Computed values

rev-vdW-DF2 run on the reaction cyclo[CH(O)CHCHCHCHCHCHCH]* + O* → cyclo[C(O)CHCHCHCHCHCHCH]* + OH* on Cu(111) (remark: this method missed its lab check) finished: ΔE‡ from the separately adsorbed reactants = 0.98 eV
r²SCAN run on a-In-Ga-O (cation ratio In:Ga = 3:1), Ga atom (bonded to 4 O; 3.71 Å from the defect) at interstitial H (charge -1; as H on metal; nearest metals In at 1.8 Å, In at 1.9 Å, Ga at 2.8 Å, Ga at 3.0 Å and Ga at 3.7 Å) (remark: not checked against measurements; a learned potential made the glass; usually not the lowest form at this charge; without the cell's charged background, about 0.2 eV higher per unit of positive charge; with the core hole its sign may differ) finished: Ga 1s binding energy shift in the initial-state approximation, relative to the Ga mean in the pristine film = -0.05 eV, initial-state contribution to the Ga 1s binding energy shift, referenced to the same atom with no defect present = -0.13 eV
transition-state theory with Eckart tunneling on ωB97M-V//ωB97X-D3(BJ) run on the gas-phase reaction Hf(CH3)2Cp2 + SiF(OH)(OSiH3)2 → Hf(OSiF(OSiH3)2)(CH3)Cp2 + CH4, second reactant: a molecular model of a silanol beside a fluoride; surface modeled: silica (remark: not checked against measurements; overstated, as the saddle lies below the reactants) finished: log10 of the per-collision reaction probability at 100 °C in the high-pressure limit = -9.6, log10 of the per-collision reaction probability at 200 °C in the high-pressure limit = -9.5, log10 of the per-collision reaction probability at 300 °C in the high-pressure limit = -9.4, log10 of the per-collision reaction probability at 400 °C in the high-pressure limit = -9.3
rev-vdW-DF2 run on BOC(CH3)(CHC(CH3)(O)) adsorbed on Rh(111) finished: closest B(ads)–Rh(surf) contact = 2.04 Å, closest C(ads)–Rh(surf) contact = 2.13 Å, closest O(ads)–Rh(surf) contact = 2.19 Å, B–O bond length in the adsorbate = 1.37 Å, max. O-C bond length (adsorbate) = 1.46 Å, largest C-C bond length inside the adsorbate = 1.51 Å
RPBE ΔSCF on r2SCAN+rVV10 geometries run on clean Ru(0001) surface, surface Ru atom (bonded to 9 Ru, and to N of the adsorbate; 0.1 Å above the adsorbate-free surface's top heavy atom; one of 2 alike) beside intact adsorbed SiMe2(NMe2)2, at a coverage of 0.99/nm² (remark: its lab check passed, but had no case like this) finished: binding energy of the Ru 3d5/2 photoemission line (zero at the Fermi level, calibrated using one measured line) = 279.78 eV, Ru 3d5/2 core-level shift with respect to the substrate line = -0.21 eV
r2SCAN ΔSCF run on monoclinic HfO₂ [P2₁/c, #14], substitutional N on the O site adjacent to an O monovacancy (NO–VO), charge +1, on the O site with 3 Hf at 2.04 to 2.14 Å and the O site with 4 Hf at 2.14 to 2.25 Å, atom: O with 4 Hf at 2.02 to 2.29 Å, 4.1 Å from the defect (remark: such values missed their lab check) finished: O 1s core-level shift relative to the same site in the perfect crystal = 0.58 eV, O 1s core-level binding energy shift relative to the average over O sites in the perfect crystal = 0.82 eV, initial-state component of the oxygen 1s XPS chemical shift, referenced to the same crystallographic site in the defect-free host = 0.58 eV, core-hole screening component of the oxygen 1s XPS chemical shift vs. the same crystallographic site in the defect-free crystal = 0.00 eV
r2SCAN+rVV10 + transition-state theory with a kT/h prefactor run on near-interface C dangling bond (top-layer C_Si, three C–C back bonds) in model 4 of polar-face 4H-SiC/SiO₂, 0.9 Å into the 4H-SiC from interface 1, the Si face, (0001), of 4H-SiC against SiO2, total charge 0, reaction: C-H + HF → C-F + H2 (remark: one path at one site in one model; an end point may not be fully relaxed; more than one step, with one saddle converged; a lower spin state wasn't relaxed; not checked against measurements) finished: log10(kf/s⁻¹) with zero-point energy correction at 125 °C = -32.9, log10(kf/s⁻¹) with zero-point energy correction at 400 °C = -13.9, zero-point-corrected log10 of the reverse reaction rate in s⁻¹ at 125 °C = -23.9, zero-point-corrected log10 of the reverse reaction rate in s⁻¹ at 400 °C = -8.6
rev-vdW-DF2 run on Br in place of one Si atom in the top plane of the Si-terminated Mo3Si(110) surface, Br relaxes off the site finished: vertical position of Br above the clean surface's outermost atoms = 1.31 Å, off-centre displacement of the bromine atom = 1.62 Å, distance from the bromine atom to its nearest molybdenum neighbor = 2.63 Å, q_Bader(Br) = -0.50 e, maximum host-atom displacement Δr_max = 0.13 Å